Simulation summary

With DFT (r2SCAN), we obtain for P2 Pd7 Sc1 (space group I4/mmm) a L* of 80, a redness (a*) of 2, a b* (CIELAB color) of 4 and a C* value in CIELAB color space of 4. With r2SCAN+U, we obtain for SrCaFeO4 (space group I4mm) a L* of 48, a redness (a*) of 0.00, a b* (CIELAB color) of -15 and a C* value in CIELAB color space of 15. With DFT (r2SCAN), we obtain for Al1 Cr1 Mn1 Nb1 (space group F-43m) a L* of 79, a redness (a*) of 2, a b* (CIELAB color) of 0.00 and a C* value in CIELAB color space of 2. Calculations on Ga3 Ni4 Y2 (space group Cmce) with DFT (r2SCAN) yield a L* of 79, a redness (a*) of 0.00, a b* (CIELAB color) of 7 and a C* value in CIELAB color space of 7. Calculations on Ba2 Rh1 Zn3 (space group Fmmm) with DFT (r2SCAN) yield a L* of 80, a redness (a*) of 1, a b* (CIELAB color) of 2 and a C* value in CIELAB color space of 3. Calculations on B4 Hf1 La1 (space group P6/mmm) with DFT (r2SCAN) yield a L* of 76, a redness (a*) of -3, a b* (CIELAB color) of 2 and a C* value in CIELAB color space of 4. Calculations on C1 Ge3 Nb5 (space group P6_3/mcm) with DFT (r2SCAN) yield a L* of 77, a redness (a*) of 2, a b* (CIELAB color) of 5 and a C* value in CIELAB color space of 5. Calculations on Sc2MgHfAs4 (space group P2/m) with DFT (r2SCAN) yield a L* of 73, a redness (a*) of -2, a b* (CIELAB color) of 6 and a C* value in CIELAB color space of 6. With DFT (r2SCAN), we obtain for Ta2Pd5Pt5 (space group C2/m) a L* of 82, a redness (a*) of 1, a b* (CIELAB color) of 0.00 and a C* value in CIELAB color space of 1. Calculations on Bi6 Pd5 (space group Immm) with DFT (r2SCAN) yield a L* of 80, a redness (a*) of 4, a b* (CIELAB color) of 5 and a C* value in CIELAB color space of 7. Calculations on H1 Rh3 Sn1 (space group Pm-3m) with DFT (r2SCAN) yield a L* of 84, a redness (a*) of -3, a b* (CIELAB color) of 4 and a C* value in CIELAB color space of 5. Calculations on In1 Rb2 Sb2 (space group C2/m) with r2SCAN+rVV10 yield a L* of 65, a redness (a*) of 1, a b* (CIELAB color) of -5 and a C* value in CIELAB color space of 5. Calculations on As4 Ni1 Pd1 (space group P2_1/c) with DFT (r2SCAN) yield a L* of 81, a redness (a*) of 1, a b* (CIELAB color) of -2 and a C* value in CIELAB color space of 2. With DFT (r2SCAN), we obtain for Pd2PtP (space group Pnma) a L* of 77, a redness (a*) of 4, a b* (CIELAB color) of 8 and a C* value in CIELAB color space of 9. With DFT (r2SCAN), we obtain for C1 Sc2 Sn1 (space group R-3m) a L* of 78, a redness (a*) of 0.00, a b* (CIELAB color) of 7 and a C* value in CIELAB color space of 7. Calculations on C54 TiGe2 with DFT (r2SCAN) yield a L* of 77, a redness (a*) of 0.00, a b* (CIELAB color) of -3 and a C* value in CIELAB color space of 3. With DFT (r2SCAN), we obtain for Nb1 Pt2 Zn1 (space group P4/mmm) a L* of 81, a redness (a*) of -2, a b* (CIELAB color) of 5 and a C* value in CIELAB color space of 5. Calculations on Sc2 Si4 Zr3 (space group P2_1/c) with DFT (r2SCAN) yield a L* of 73, a redness (a*) of 1, a b* (CIELAB color) of 2 and a C* value in CIELAB color space of 2. Calculations on La1 N4 Zr3 (space group P6_3/mmc) with DFT (r2SCAN) yield a L* of 84, a redness (a*) of -1, a b* (CIELAB color) of 65 and a C* value in CIELAB color space of 65. With DFT (r2SCAN), we obtain for Ag3 Mg1 Zn1 (space group C2/c) a L* of 88, a redness (a*) of 6, a b* (CIELAB color) of 8 and a C* value in CIELAB color space of 10. Calculations on Co3 Mn1 Sc1 Zr1 (space group R3m) with DFT (r2SCAN) yield a L* of 81, a redness (a*) of -1, a b* (CIELAB color) of 2 and a C* value in CIELAB color space of 2. Calculations on Ba1 Rh1 Sn1 (space group P4/nmm) with DFT (r2SCAN) yield a L* of 71, a redness (a*) of 6, a b* (CIELAB color) of -3 and a C* value in CIELAB color space of 7. Calculations on Mg2 Ru1 Sc3 (space group P4/mmm) with DFT (r2SCAN) yield a L* of 77, a redness (a*) of 2, a b* (CIELAB color) of 1 and a C* value in CIELAB color space of 2. Calculations on Ca2 Ga3 Ir4 Zn1 (space group P-4m2) with DFT (r2SCAN) yield a L* of 80, a redness (a*) of 0.00, a b* (CIELAB color) of 1 and a C* value in CIELAB color space of 1.